{"compound": "triclinic Pt2Se8TaV", "space_group": "P-1", "method": "HSE", "remark": "doubtful: it includes the strain energy of another functional's geometry", "heat of formation [eV per atom]": -0.7}
{"compound": "trigonal CoCuF6Rh", "space_group": "P312", "system": "moments aligned ↑↑↓", "method": "TM", "calculated band gap Eg [eV]": 0.6}
{"compound": "BaAg2IrF8", "space_group": "P2/m", "method": "SOGGA", "remark": "doubtful: it includes the strain energy of another functional's geometry", "heat of formation [eV per atom]": -1.8}
{"compound": "triclinic C12H10Cl2ZnN2O4", "space_group": "P-1", "system": "+3% [100] uniaxial strain", "method": "r²SCAN+D3(BJ)", "E(ε) − E(0) [meV/atom]": 0.814, "σ_uniaxial (tensile > 0) [GPa]": 0.806}
{"compound": "SrPbHf2O6", "space_group": "Imm2", "method": "WC", "calculated lowest direct bandgap [eV]": 3.656}
{"compound": "As5P", "system": "two-dimensional crystal, biaxial strain ε∥ = +0.75%", "method": "HSE", "calculated band gap Eg [eV]": 0.9}
{"compound": "Rb2InBiBr6", "space_group": "Fm-3m", "method": "LAK", "electron effective mass [m_0]": 0.20}
{"compound": "CdGeI4", "space_group": "C2/m", "method": "GW (G₀W₀@HSE06)", "calculated lowest direct bandgap [eV]": 3.407}
{"compound": "tetragonal Nb5Te2", "space_group": "I4/mmm", "system": "(001) plane strained biaxially by +1%", "method": "r²SCAN+D3(BJ)", "cell length a [Å]": 3.474, "lattice parameter c [Å]": 24.44, "volumetric mass density [g/cm³]": 8.102, "average nearest-neighbour interatomic distance [Å]": 2.879, "minimum distance from Te to its nearest neighbors [Å]": 2.862, "maximum first-shell bond length around tellurium [Å]": 3.474}
{"compound": "monoclinic HfSeTaTe3", "space_group": "Pm", "system": "+2% (001) biaxial strain, out-of-plane dimension fixed", "method": "HSE", "calculated band gap Eg [eV]": 0.0}
{"compound": "C8H2Cl4O4", "space_group": "C2/m", "system": "at 1.5 GPa", "method": "evGW0@r²SCAN", "calculated band gap Eg [eV]": 6.0}
{"compound": "hexagonal GaPd2Sc3Sn3", "space_group": "P-6", "method": "HSE", "heat of formation [eV per atom]": -0.8}